Simulation summary

DFT (r2SCAN) run on Ba3Bi4O12 [Im-3m], (110) surface, ending in 4 O over O finished: work function = 7.59 eV
DFT (r2SCAN) run on MgTi2(PO4)3 [R-3c], (11-26) surface, ending in O over O and 4 O finished: work function = 4.66 eV